DFT results

Within r2SCAN molecular dynamics, one impact of a neutral 15 eV He atom on W(100) without adsorbates (incident along the normal, on a line that passes 1.45 Å from W at the top and 1.70 Å from W at the top, slab at 0 K) (remark: not checked against measurements; one trajectory, not a mean) is found to have a kinetic energy Ek of He after scattering from the surface of 12.27 eV, a percentage of initial kinetic energy retained by the reflected helium of 81.8 %, an exit angle of the scattered He from the surface normal of 44 ° and a scattering angle of reflected He relative to the incident direction of 136 °.